First-principles data

HISS run on interstitial hydrogen near the interface of amorphous SiO2 on (010) β-Ga2O3, 5.3 Å into the β-Ga2O3 from interface 2, bonded to 1 O at charge +1, bonded to 1 O at charge -1 (remark: one site in one model; shallow levels aren't counted; the H stays a proton, with its electrons on the stack's own atoms) finished: stable charge with the Fermi level at the VBM of β-Ga2O3 = 1 e, stable charge with the Fermi level at the CBM of β-Ga2O3 = -1 e
GGA-PBEsol run on perovskite BaTiO3 with 4 Nd for Ba and 4 Al for Ti in 8 formula units, one quasi-random cell, stress-free, space group Cc, pseudocubic axes a ≤ b ≤ c, single domain at 0 K and fixed strain (remark: the same calculation in r2SCAN+rVV10 missed its lab check) finished: mean static permittivity = 62.3, static permittivity along a = 57.3, static permittivity along b = 57.3, static permittivity along c = 72.2